crystal; system; theory; remark; thermochemical onset at 0 K [eV]
gas-phase dissociative ionization e⁻ + GeH(OMe) → Ge(OMe) + H⁺ + 2 e⁻; -; B2GP-PLYP-D3(BJ)//ωB97X-D3(BJ); not checked against measurements; 16.40
gas-phase DEA reaction FeS2 + e⁻ → FeS + S⁻; -; PBE0-D3(BJ)//ωB97X-D3(BJ); "not checked against measurements; a ground state's spin is unsure"; 0.80
the gas-phase dissociative electron attachment e⁻ + IrH(PF3) → IrH⁻ + PF3; -; ωB97M-V//ωB97X-D3(BJ); "not checked against measurements; includes a large, rough spin-orbit shift"; 0.89
the gas-phase dissociative ionization e⁻ + PdCl → Pd + Cl⁺ + 2 e⁻; -; ωB97M-V//ωB97X-D3(BJ); not checked against measurements; 15.79
electron-induced heterolytic cleavage VO(OH)2 → V(OH)2⁺ + O⁻ in the gas phase; -; PBE0-D3(BJ)//ωB97X-D3(BJ); not checked against measurements; 11.96
electron-impact ion-pair formation from gas-phase Bi(OH)2 yielding Bi(OH)⁺ and OH⁻; -; PBE0-D3(BJ)//ωB97X-D3(BJ); not checked against measurements; 8.92
gas-phase dissociative electron attachment e⁻ + CH2SiMe3 → CH3Si(CH)(CH3)2⁻ + H; parent molecule: trimethylsilylmethyl radical; r2SCAN-D4//ωB97X-D3(BJ); not checked against measurements; 3.47
gas-phase dissociative electron attachment e⁻ + Pt(MeCp)Me2 → PtMe2 + MeCp⁻; -; B2GP-PLYP-D3(BJ)//ωB97X-D3(BJ); not checked against measurements; 0.75
ionizing electron collision that splits a free YO molecule to give O + Y⁺ + 2e; -; r2SCAN-D4//ωB97X-D3(BJ); "not checked against measurements; a ground state's spin is unsure"; 13.53
gas-phase ion-pair dissociation e⁻ + AcOH → CH2C(O)OH⁺ (rearranged) + H⁻ + e⁻; parent molecule: acetic acid; CCSD(T)//ωB97X-D3(BJ); not checked against measurements; 11.61
gas-phase dissociative ionization e⁻ + SiMe(SiH3) → SiMe + SiH3⁺ + 2 e⁻; -; CCSD(T)//ωB97X-D3(BJ); not checked against measurements; 10.66
gas-phase EI fragmentation pathway ZrF2(OH) + e⁻ → ZrF(OH) + F⁺ + 2e⁻; -; ωB97M-V//ωB97X-D3(BJ); "not checked against measurements; a ground state's spin is unsure"; 24.41
gas-phase electron-impact dissociative ionization e + SiCl3(NSi2H6) → SiCl2(NSi2H6)⁺ + Cl + 2e; -; ωB97M-V//ωB97X-D3(BJ); not checked against measurements; 11.64
gas-phase dissociative electron attachment e⁻ + InMe(iPr) → In(iPr)⁻ + CH3; -; B2GP-PLYP-D3(BJ)//ωB97X-D3(BJ); not checked against measurements; 0.83
Ga⁺ formation with allyl radical loss by electron impact in the gas phase (e + Ga(C3H5) → Ga⁺ + C3H5 + 2e); -; B2GP-PLYP-D3(BJ)//ωB97X-D3(BJ); not checked against measurements; 8.27
gas-phase dissociative ionization e⁻ + Ga(EtCp)Me2 → GaMe2⁺ + EtCp + 2 e⁻; -; ωB97M-V//ωB97X-D3(BJ); not checked against measurements; 8.77
gas-phase dissociative electron attachment e⁻ + Ga(acac) → Ga + acac⁻; acac: acetylacetonato; r2SCAN-D4//ωB97X-D3(BJ); not checked against measurements; 1.62
the gas-phase dissociative ionization e⁻ + BH3(PH3) → BH3 + PH3⁺ + 2 e⁻; -; CCSD(T)//ωB97X-D3(BJ); not checked against measurements; 10.71
gas-phase dissociative ionization e⁻ + InF3(OMe2) → InF3 + Me2O⁺ + 2 e⁻; -; PBE0-D3(BJ)//ωB97X-D3(BJ); not checked against measurements; 10.71
gas-phase dissociative electron attachment e⁻ + Ru(Me-amd)2 → Ru(Me-amd) + Me-amd⁻; Me-amd: N,N'-dimethylacetamidinato; ωB97M-V//ωB97X-D3(BJ); "not checked against measurements; a ground state's spin is unsure"; 2.74
the gas-phase dissociative electron attachment e⁻ + Ta(SH)3 → Ta(SH)2 + SH⁻; -; ωB97M-V//ωB97X-D3(BJ); "not checked against measurements; a ground state's spin is unsure; the neutral has a lower form"; 1.51
gas-phase DEA reaction C2F3Br + e⁻ → CFBrCF + F⁻; parent molecule: bromotrifluoroethylene; PBE0-D3(BJ)//ωB97X-D3(BJ); not checked against measurements; 2.09
gas-phase dissociative ionization e⁻ + AuMe(CNMe) → Au(CNMe) + CH3⁺ + 2 e⁻; CNMe: methyl isocyanide; r2SCAN-D4//ωB97X-D3(BJ); not checked against measurements; 13.49
the gas-phase ion-pair formation e⁻ + AcOMe → CH3OCO⁺ + CH3⁻ + e⁻; parent molecule: methyl acetate; ωB97M-V//ωB97X-D3(BJ); not checked against measurements; 11.33
reaction MoF3Cl3(g) + e⁻ → MoF3Cl2⁻(g) + Cl(g); -; CCSD(T)//ωB97X-D3(BJ); "not checked against measurements; a large triples correction"; -2.11
gas-phase ion-pair dissociation e⁻ + Zr(SiH3)Cl3 → Zr(SiH3)Cl2⁺ (rearranged) + Cl⁻ + e⁻; -; ωB97M-V//ωB97X-D3(BJ); not checked against measurements; 8.58
gas-phase EI fragmentation pathway TaS2 + e⁻ → TaS + S⁺ + 2e⁻; -; PBE0-D3(BJ)//ωB97X-D3(BJ); "not checked against measurements; a ground state's spin is unsure"; 15.84
the gas-phase dissociative electron attachment e⁻ + AuCl(PF3) → Au(PF3) + Cl⁻; -; r2SCAN-D4//ωB97X-D3(BJ); not checked against measurements; 0.98
gas-phase electron-impact dissociative ionization e + SiH(NH2) → Si(NH2)⁺ + H + 2e; -; PBE0-D3(BJ)//ωB97X-D3(BJ); not checked against measurements; 10.00
reaction ZrCl4(CO)(g) + e⁻ → ZrCl3(CO)⁻(g) + Cl(g); -; r2SCAN-D4//ωB97X-D3(BJ); not checked against measurements; 1.84
reaction Ni(C2H4)(CO)2(g) + e⁻ → Ni(CO)2⁻(g) + C2H4⁺(g) + e⁻; -; r2SCAN-D4//ωB97X-D3(BJ); "not checked against measurements; the double hybrid and the other functionals disagree"; 11.03
gas-phase dissociative electron attachment e⁻ + SiH3Ph → SiH2Ph⁻ + H; -; CCSD(T)//ωB97X-D3(BJ); not checked against measurements; 2.33